First-principles data

clean Mo(110) vs. amorphous Ta₂O₅ with 4.7 OH/nm², initial uptake of MoCl5 after the inhibitor 3-hexyne (100 Pa; a layer with a one-molecule gap in each cell wherever it stays), precursor at 10 Pa by transition-state theory on rev-vdW-DF2//r2SCAN+rVV10 (no better than guessing on published processes) (remark: this method missed its lab check on sticking probabilities; first steps on ideal surfaces, not a film's selectivity; one patch of a glass that a learned potential made; the slab has a lower form; this approach missed its lab check on selectivity; uptake on Mo(110) may be too high; uptake on Ta2O5 may be too high) -> log10 of the relative uptake rate on Mo(110) versus Ta₂O₅ at 250 °C 0.0, log10 of the relative uptake rate on Mo(110) versus Ta₂O₅ at 400 °C 0.0, log10 of the relative uptake rate on Mo(110) versus Ta₂O₅ at 550 °C 0.0